Simulation summary

formula; system; theory; remark; hafnium 4f7/2 core-electron binding energy shift (ΔCEBE) from the same level in the substrate [eV]
clean monoclinic HfO₂(001) surface; "surface Hf atom (bonded to 4 O, and to 2 Cl of the adsorbate; 0.5 Å below the adsorbate-free surface's top heavy atom) beside intact adsorbed Cl2, coverage 0.95 per nm²"; HSE06 ΔSCF on r2SCAN+rVV10 geometries; "its lab check passed, but had no case like this; the surface is metastable, as it has a lower form; partly dissociated, with a bond stretched by over 18%; at best metastable, as a reacted form is lower; a bond of the surface opens; less sure for a transition metal in a compound"; 0.19